formula; symmetry; case; functional; E(ε) − E(0) [meV atom⁻¹]; uniaxial stress (+ tensile, − compressive) [GPa]
MoPt2Se5Te; #8; -0.75% [010] uniaxial strain; rev-vdW-DF2; 0.409; -0.732